First-principles data

rhombohedral TiGeO3 (space group R-3), O vacancy (VO) by the study of a defect (r²SCAN+rVV10, against HSE06's band edges) -> mid-gap defect formation energy in the most favourable chemical-potential limit 2.35 eV